Calculated properties

Crystal, Space group, Case, Theory, Result
InSc2SrGe, I4mm, -, WC, electronic DOS in a window of about ±0.2 eV centered on the Fermi energy 1.178 states/eV per atom
HfTa, Pm-3m, "-2.25% biaxial strain in the (001) plane, other dimensions held", HSE06, electronic DOS in a window of about ±0.2 eV centered on the Fermi energy 1.545 states/eV per atom; avg. Fermi velocity v_F 4.884 10⁵ m/s; strain energy E_s 15.74 meV/atom; half-trace of the in-plane stress tensor (compression negative) -6.693 GPa